Simulation summary

Within r²SCAN, half-Heusler ZrPdSn is found to have an ω_max(Γ) of the simulation cell of 208.3 cm-1.
monoclinic Hf2 S4 Se2 Zr1 (space group #8) was studied in optB88-vdW, where its ω_max(Γ) of the simulation cell equals 314.1 cm-1.
Within SevenNet-l3i5 (machine-learned potential), orthorhombic Co1 Fe3 In1 Ir3 (space group #47) is found to have an ω_max(Γ) of the simulation cell of 256.6 cm-1.
Within r²SCAN, cubic Ba3 N1 P1 (space group #221) is found to have an ω_max(Γ) of the simulation cell of 382.0 cm-1.
Within GFN1-xTB (tight binding), Si3Ge5 (space group P-43m) is found to have an ω_max(Γ) of the simulation cell of 325.7 cm-1 and an alloy formation energy referenced to the Fd-3m phases of germanium and silicon of -46.22 meV/atom.
Within GFN1-xTB (tight binding), tetragonal Ag1 Cl2 Cu1 (space group #115) is found to have an ω_max(Γ) of the simulation cell of 249.6 cm-1.
Ca3AsPO8 (space group R3m) was studied in PBE, where its ω_max(Γ) of the simulation cell equals 1015 cm-1.
Within PBEsol, orthorhombic Hf1 O8 Si2 Zr1 (space group #44) is found to have an ω_max(Γ) of the simulation cell of 885.3 cm-1.
cubic Li1 Na1 Se1 (space group #216) was studied in PBE, where its ω_max(Γ) of the simulation cell equals 323.5 cm-1 and its ΔE_mix vs. Fm-3m Li2Se and Fm-3m Na2Se equals 62.41 meV/atom.
Within PBEsol, SnGeO4 (space group Cmmm) is found to have an ω_max(Γ) of the simulation cell of 773.3 cm-1.
A two-dimensional (2D) nanosheet of S2 Ta1 was studied in MACE-MPA-0 (machine-learned potential), where its ω_max(Γ) of the simulation cell equals 367.6 cm-1.
Si3Ge (space group P-4m2) was studied in SevenNet-l3i5 (machine-learned potential), where its ω_max(Γ) of the simulation cell equals 441.4 cm-1 and its alloy formation energy referenced to the Fd-3m phases of silicon and germanium equals 7.790 meV/atom.
Within LDA, cubic Ca6 O2 Pb1 Sn1 (space group #225) is found to have an ω_max(Γ) of the simulation cell of 365.9 cm-1 and a ΔE_mix vs. Pm-3m Ca3PbO and Pm-3m Ca3SnO of 0.229 meV/atom.
orthorhombic S3 Se1 Ti1 Zr1 (space group #38) was studied in GFN1-xTB (tight binding) (remark: doubtful: it relaxed to a cell whose proportions differ from the given one's by over 8%), where its ω_max(Γ) of the simulation cell equals 355.8 cm-1 and its ΔE_mix vs. Cmmm ZrTiS4 and Cmmm ZrTiSe4 equals -30.70 meV/atom.
Within PBEsol, cubic C3 Si5 (space group #215) is found to have an ω_max(Γ) of the simulation cell of 674.9 cm-1 and an alloy formation energy referenced to the Fd-3m phases of silicon and carbon of 170.9 meV/atom.
Within PET-OMAD-S (machine-learned potential), cubic Ca4 I4 Si1 (space group #215) is found to have an ω_max(Γ) of the simulation cell of 233.2 cm-1.
Within PET-OMAD-S+D3(BJ) (machine-learned potential), monoclinic Al2 B2 Ga1 N6 Sc1 (space group #8) is found to have an ω_max(Γ) of the simulation cell of 1023 cm-1.
monoclinic Ge1 S1 Sn1 Te1 (space group #8) was studied in PBEsol, where its ω_max(Γ) of the simulation cell equals 194.1 cm-1.
rhombohedral BiAlO3 (space group #161) was studied in PBE, where its ω_max(Γ) of the simulation cell equals 696.3 cm-1.
Within MACE-MPA-0 (machine-learned potential), rhombohedral Al2 La1 O6 Y1 (space group #155) is found to have an ω_max(Γ) of the simulation cell of 730.5 cm-1.
Within MACE-MPA-0 (machine-learned potential), tetragonal C1 N1 Nb2 (space group #123) is found to have an ω_max(Γ) of the simulation cell of 529.8 cm-1.
Within MACE-MPA-0 (machine-learned potential), orthorhombic Bi2 Na2 O3 S1 (space group #44) is found to have an ω_max(Γ) of the simulation cell of 386.3 cm-1.
Within r²SCAN, tetragonal Hf1 O4 Sn1 (space group #88) is found to have an ω_max(Γ) of the simulation cell of 737.3 cm-1.
monoclinic Na2 Nb1 O6 Ta1 (space group #5) was studied in MACE-MPA-0+D3(BJ) (machine-learned potential), where its ω_max(Γ) of the simulation cell equals 736.9 cm-1.
tetragonal Cd1 Pb1 S1 Se1 (space group #119) was studied in SevenNet-l3i5 (machine-learned potential), where its ω_max(Γ) of the simulation cell equals 188.5 cm-1.
monoclinic As1 Ga3 In1 P1 Sb2 (space group #8) was studied in PBEsol, where its ω_max(Γ) of the simulation cell equals 320.8 cm-1 and its ΔE_mix vs. Cm InGa3As2Sb2 and Cm InGa3P2Sb2 equals 8.772 meV/atom.
Al4Sb3P (space group P-43m) was studied in PBEsol, where its ω_max(Γ) of the simulation cell equals 362.6 cm-1 and its ΔE_mix vs. F-43m AlP and F-43m AlSb equals 47.34 meV/atom.
Within GFN1-xTB (tight binding), monoclinic Al3 Ga2 P4 Sb1 (space group #8) is found to have an ω_max(Γ) of the simulation cell of 426.3 cm-1 and a ΔE_mix vs. Imm2 Ga5P4Sb and Imm2 Al5P4Sb of -43.41 meV/atom.
A two-dimensional (2D) nanosheet of Ga6 S1 Se2 Te3 was studied in r²SCAN, where its ω_max(Γ) of the simulation cell equals 300.6 cm-1.
Within MACE-MPA-0+D3(BJ) (machine-learned potential), a two-dimensional (2D) nanosheet of ordered GaSe0.5Te0.5 is found to have an ω_max(Γ) of the simulation cell of 270.2 cm-1.
tetragonal ordered Zr0.5Ti0.5O2 (space group #88) was studied in PBEsol, where its ω_max(Γ) of the simulation cell equals 759.7 cm-1.
Sc3AlIn2N6 (space group Cm) was studied in SevenNet-0 (machine-learned potential), where its ω_max(Γ) of the simulation cell equals 647.3 cm-1 and its ΔE_mix vs. Cm ScInN2 and Cm ScAlN2 equals 29.45 meV/atom.